Calculated properties

cubic ZnCd3S4 (space group P-43m); r²SCAN; electronic permittivity by r2SCAN 5.50
Fe13Ge3 (space group Pm-3m); r²SCAN; energy of formation -0.04 eV/atom
cubic Zn3Zr (311) (space group Pm-3m); r²SCAN (remark: perhaps lowered by a distortion); surface energy 1.58 J/m2
cubic MgTe (magnesium telluride) (space group F-43m); derived from HSE06, and from the study of doping limits (r2SCAN, against HSE06's band edges); span between the two doping limits 3.13 eV
hcp magnesium, no spin; r²SCAN; density 1.79 g/cm³; cohesive energy 1.71 eV/atom; states at Fermi level 0.365 per eV per atom; vs observed: Mg (P63/mmc): cohesive energy 1.55 eV per atom (298 K); Mg (hex, P63/mmc): density 1.74 g/cm³
cubic MnV (space group Pm-3m); r²SCAN; largest atomic moment 2.62 μB; magnetisation 0.09 T; size of the spin polarisation at Fermi level 6 %
orthorhombic Ta2HfSi6 (space group C222); r²SCAN; energy of formation -0.47 eV/atom
trigonal HfGa5La3O14 (space group P321); r2SCAN+U, at the ground state's structure; estimated depth of Ce³⁺'s 5d level below the conduction band 0.00 eV
cubic Rh3Mg (space group Pm-3m); r²SCAN; density 9.74 g/cm³; energy above competing phases 71 meV/atom; cohesive energy 4.69 eV/atom; states at Fermi level 1.04 per eV per atom
Lu2S3 (space group Fddd), no spin; r²SCAN; density 6.16 g/cm³; cohesive energy 5.83 eV/atom; vs observed: Lu2S3 (corundum, R-3c): density 6.25 g/cm³ (X-ray density, X-ray diffraction)
Sc2CSb (space group P63/mmc), (20-23) surface; r²SCAN; surface energy 1.25 J/m2
monoclinic In24As7PO56 (space group C2); r²SCAN; net moment 0.00 μB/atom
hexagonal Ag5Ba (30-31) (space group P6/mmm); r²SCAN; surface energy 0.73 J/m2
AgCu7Ge8O8N8 (space group Cm); r2SCANh; calculated band gap 2.02 eV
monoclinic TiMgHo2O6 (space group P2_1/c); r²SCAN (remark: 4f moments left out); net moment 0.00 μB/atom
tetragonal Pt2Fe (space group I4/mmm), neutral v_Fe, Fe-rich; r²SCAN; defect formation energy 1.71 eV